Computed values

We ran DFT-r2SCAN on Sc$_{10}$Ge$_{6}$C(10$\bar{1}$1) [P$\bar{3}$1m, trigonal] (Ge termination above Sc and Sc) and found that its surface relaxation Δz of the outer Ge atoms (relative to the slab center, outward positive) is -0.43 Å.